First-principles data

SrMg5 in F-43m, No. 216 by r2SCAN meta-GGA → formation energy from the elements -0.01 eV/atom
CsRbSeF6 in P3m1 by HSE06 hybrid DFT → formation energy from the elements -2.26 eV/atom
Sc2Au2C in R-3m, No. 166 by r2SCAN meta-GGA → formation energy from the elements -0.64 eV/atom
Ag2In3Sn in Fmm2, No. 42 by r2SCAN meta-GGA → formation energy from the elements -0.01 eV/atom
Ca3GaN in Pm-3m, No. 221 by DFT-LDA → formation energy from the elements -0.76 eV/atom
CaCu4Cd in F-43m by mBEEF → formation energy from the elements -0.15 eV/atom
GaAlBSb3 in Imm2 by rSCAN (remark: doubtful: it includes the strain energy of another functional's geometry) → formation energy from the elements 0.07 eV/atom
KNa2ZnH5 in Immm, No. 71 by r2SCAN+D4 → formation energy from the elements -0.21 eV/atom
Mn2GaBi3 in P-4m2, No. 115 by PET-OMat-S (machine-learned potential) → formation energy from the elements 0.24 eV/atom
ZnIn4P4Se in R3m by DFT (PBEsol) → formation energy from the elements -0.29 eV/atom
NiPtAl2 in P4/mmm by DFT (PBEsol) → formation energy from the elements -0.80 eV/atom
BaAgI5Br in P1 by DFT (PBEsol) → formation energy from the elements -0.93 eV/atom
TaNbWSi6 in P2, No. 3 by PET-MAD-S 1.6 (machine-learned potential) → formation energy from the elements -0.40 eV/atom
AlGa3SnSb2Te in Cm, No. 8 by HSE06 hybrid DFT → formation energy from the elements -0.23 eV/atom
Cu2TeI3Br3 in P1 by PET-OMat-S+D3(BJ) (machine-learned potential) → formation energy from the elements -0.46 eV/atom
ReAlSi in P4/nmm, No. 129 by r2SCAN meta-GGA → formation energy from the elements -0.53 eV/atom
LaTi2CoIr in Cmcm, No. 63 by r2SCAN meta-GGA → formation energy from the elements -0.51 eV/atom
AgAu4Sn in F-43m, No. 216 by DFT-LDA → formation energy from the elements 0.07 eV/atom
AlGa2B2P5 in Imm2 by SevenNet-0 (machine-learned potential) → formation energy from the elements -0.31 eV/atom
Ta3W4Nb in Pmm2 by HSE06 hybrid DFT (remark: doubtful: it includes the strain energy of another functional's geometry) → formation energy from the elements 0.09 eV/atom
CsK3Au2Bi2 in Pm by mBEEF → formation energy from the elements -0.54 eV/atom
Ag2AuCu in P4/mmm, No. 123 by DFT-LDA → formation energy from the elements 0.02 eV/atom
Sr2AuP in R-3m, No. 166 by DFT (PBEsol) → formation energy from the elements -0.83 eV/atom
CrPt5 in P4/mmm, No. 123 by r2SCAN+rVV10 (remark: doubtful: it includes the strain energy of another functional's geometry) → formation energy from the elements -0.14 eV/atom
Ru2PtNi in Pmm2 by MACE-MPA-0 (machine-learned potential) → formation energy from the elements 0.01 eV/atom
Mg3HgS2Te2 in P3m1, No. 156 by LAK (remark: doubtful: it includes the strain energy of another functional's geometry) → formation energy from the elements -0.95 eV/atom
In4P2AsSb in P3m1 by mBEEF → formation energy from the elements -0.24 eV/atom
CsCd4As3 in P4/mmm, No. 123 by SCAN+rVV10 → formation energy from the elements -0.30 eV/atom
Y2Ag4GaSi3 in Amm2 by MACE-MPA-0 (machine-learned potential) → formation energy from the elements -0.40 eV/atom
Zr3BN in R-3, No. 148 by r2SCAN meta-GGA → formation energy from the elements -0.98 eV/atom
Ta3Nb5Au2 in Amm2, No. 38 by BEEF-vdW → formation energy from the elements -0.04 eV/atom
NaScSe2 in R-3m by PET-OMAD-S (machine-learned potential) → formation energy from the elements -1.59 eV/atom